Simulation summary

B2GP-PLYP-D3(BJ)//ωB97X-D3(BJ) gives the gas-phase dissociative electron attachment e⁻ + Nb(NtBu)(OH)3 → Nb(OH)3⁻ + NtBu (remark: not checked against measurements; spin-contaminated) a thermochemical threshold energy at 0 K of 5.75 eV.
r²SCAN-D4//rev-vdW-DF2 gives solid W(C12H10N3)2(NtBu)2 (C12H10N3 has SMILES c1ccc(N=N[N-]c2ccccc2)cc1) (molecular crystal, space group P-1, 2 formula units per primitive cell) (remark: the same calculation in rev-vdW-DF2 missed its lab check on differences between like compounds) a static sublimation energy (no vibrations) of 167.3 kJ/mol, a sublimation enthalpy at 298 K (estimated as the static energy minus 2RT) of 162.4 kJ/mol and a D4 dispersion part of the static sublimation energy of 121.3 kJ/mol.
r²SCAN+rVV10//rev-vdW-DF2 gives the (103) surface of VAl3 [I4/mmm] (outer planes as cut: Al/Al/Al/V at depths of 0.0/0.6/1.1/1.7 Å, axes: 3.8 × 3.8 × 8.3 Å) (remark: not checked against measurements) a work function of 3.9 eV.
HISS predicts that the N_O defect in monoclinic HfO2 (on the O site with 3 Hf neighbours at a mean 2.08 Å, net spin 1 μB at charge +4 and 0 μB at charge +3, in a metastable form at charge +3) (remark: it has rearranged away from the named sites; one charge is never the lowest (negative U); this method missed its lab check) has a transition level above valence band (+4/+3) of 2.24 eV and a transition level below conduction band (+4/+3) of 4.34 eV.